{"compound": "ordered Hf₀.₅Zr₀.₅N", "space_group": "P6₃/mmc, no. 194", "system": "interstitial H atom (Hᵢ)", "method": "DFT (r2SCAN)", "binding energy for single-H insertion [eV]": -0.57, "relaxation volume Ω_rel of an interstitial hydrogen atom [Å^3]": 2.4, "H-induced change in net cell magnetic moment (one atom added) [Bohr magnetons]": 0.00}
{"compound": "Ta₇MoN₈", "space_group": "P6̄, no. 174", "system": "interstitial H atom (Hᵢ)", "method": "DFT (r2SCAN)", "binding energy for single-H insertion [eV]": -0.83, "relaxation volume Ω_rel of an interstitial hydrogen atom [Å^3]": 2.1, "H-induced change in net cell magnetic moment (one atom added) [Bohr magnetons]": 0.00}
{"compound": "AlBO3", "space_group": "Pnma", "system": "interstitial H", "method": "DFT (r2SCAN)", "binding energy for single-H insertion [eV]": -2.78, "relaxation volume Ω_rel of an interstitial hydrogen atom [Å^3]": 1.7, "H-induced change in net cell magnetic moment (one atom added) [Bohr magnetons]": 1}
{"compound": "Ti₃N", "space_group": "P6₃22, no. 182", "system": "interstitial H atom (Hᵢ)", "method": "DFT (r2SCAN)", "binding energy for single-H insertion [eV]": 0.76, "relaxation volume Ω_rel of an interstitial hydrogen atom [Å^3]": -0.1, "H-induced change in net cell magnetic moment (one atom added) [Bohr magnetons]": 0.00}
{"compound": "LiMgSb", "space_group": "P4₂/mmc, no. 131", "system": "interstitial H atom (Hᵢ)", "method": "r2SCAN+rVV10", "binding energy for single-H insertion [eV]": -1.55, "relaxation volume Ω_rel of an interstitial hydrogen atom [Å^3]": 3.9, "H-induced change in net cell magnetic moment (one atom added) [Bohr magnetons]": 1}
{"compound": "Gd2MgSiO6", "space_group": "P21/c", "system": "interstitial H", "method": "DFT (r2SCAN)", "binding energy for single-H insertion [eV]": -3.22, "relaxation volume Ω_rel of an interstitial hydrogen atom [Å^3]": 4.0, "H-induced change in net cell magnetic moment (one atom added) [Bohr magnetons]": 1}
{"compound": "GeB₃₁P₃₂", "space_group": "P4̄3m, no. 215", "system": "interstitial H atom (Hᵢ)", "method": "r2SCAN+rVV10", "binding energy for single-H insertion [eV]": -1.25, "relaxation volume Ω_rel of an interstitial hydrogen atom [Å^3]": 3.0, "H-induced change in net cell magnetic moment (one atom added) [Bohr magnetons]": 0.00}
{"compound": "ZrCu₂Zn₃", "space_group": "P6/mmm, no. 191", "system": "interstitial H atom (Hᵢ)", "method": "DFT (r2SCAN)", "binding energy for single-H insertion [eV]": 0.00, "relaxation volume Ω_rel of an interstitial hydrogen atom [Å^3]": 1.9, "H-induced change in net cell magnetic moment (one atom added) [Bohr magnetons]": 0.00}
{"compound": "NiPt₃Si₄", "space_group": "P2₁/m, no. 11", "system": "interstitial H atom (Hᵢ)", "method": "DFT (r2SCAN)", "binding energy for single-H insertion [eV]": -1.23, "relaxation volume Ω_rel of an interstitial hydrogen atom [Å^3]": 4.1, "H-induced change in net cell magnetic moment (one atom added) [Bohr magnetons]": 0.00}
{"compound": "RbNaCdTe₂", "space_group": "Cmc2₁, no. 36", "system": "interstitial H atom (Hᵢ)", "method": "r2SCAN+rVV10", "binding energy for single-H insertion [eV]": -1.75, "relaxation volume Ω_rel of an interstitial hydrogen atom [Å^3]": 10.0, "H-induced change in net cell magnetic moment (one atom added) [Bohr magnetons]": 1}
{"compound": "4H-gallium monoarsenide", "system": "interstitial H atom (Hᵢ)", "method": "DFT-LDA", "binding energy for single-H insertion [eV]": -1.46, "relaxation volume Ω_rel of an interstitial hydrogen atom [Å^3]": 4.3, "H-induced change in net cell magnetic moment (one atom added) [Bohr magnetons]": 0.00}
{"compound": "NbGeSb", "space_group": "Pnma, no. 62", "system": "interstitial H atom (Hᵢ)", "method": "DFT (r2SCAN)", "binding energy for single-H insertion [eV]": -1.14, "relaxation volume Ω_rel of an interstitial hydrogen atom [Å^3]": 4.6, "H-induced change in net cell magnetic moment (one atom added) [Bohr magnetons]": 0.00}